{"compound": "Fe2PtNiN", "space_group": "P4/mmm", "system": "at 10 GPa", "method": "r²SCAN", "atomic volume [Å^3/atom]": 10.8}
{"compound": "AlBPSb", "space_group": "Pm", "system": "(001) plane strained biaxially by -1%", "method": "GGA-PBEsol", "atomic volume [Å^3/atom]": 18.8}
{"compound": "tungsten cobalt silicide (WCo3Si5)", "space_group": "I-4m2", "system": "(001) plane strained biaxially by +0.8%", "method": "GFN1-xTB (tight binding)", "atomic volume [Å^3/atom]": 14.5}
{"compound": "Fe7Cr6 intermetallic", "space_group": "R-3m", "method": "GGA-PBEsol", "remark": "doubtful", "atomic volume [Å^3/atom]": 10.7}
{"compound": "Pb4Sn3S6Se", "space_group": "Cm", "method": "r²SCAN", "atomic volume [Å^3/atom]": 26.6}
{"compound": "Y2ScCu9 intermetallic", "space_group": "R-3m", "method": "GGA-PBEsol", "atomic volume [Å^3/atom]": 14.8}
{"compound": "AgSn2Se3", "space_group": "Immm", "system": "+2% biaxial strain in the (001) plane", "method": "SevenNet-0 (machine-learned potential)", "atomic volume [Å^3/atom]": 25.6}
{"compound": "lithium magnesium bromide (Li2MgBr4)", "space_group": "Cmmm", "method": "GGA-PBEsol", "atomic volume [Å^3/atom]": 22.9}
{"compound": "hafnium tin selenide (Hf2SnSe6)", "space_group": "P-31m", "method": "rev-vdW-DF2", "atomic volume [Å^3/atom]": 25.5}
{"compound": "CdHg4Se3Te2", "space_group": "Cm", "method": "AM05", "atomic volume [Å^3/atom]": 30.7}
{"compound": "CI3F3Si", "space_group": "C2/m", "method": "HSE06+D3", "atomic volume [Å^3/atom]": 31.3}
{"compound": "MnFeCo3Ni3", "space_group": "C2/m", "method": "MEAM (force field)", "atomic volume [Å^3/atom]": 11.3}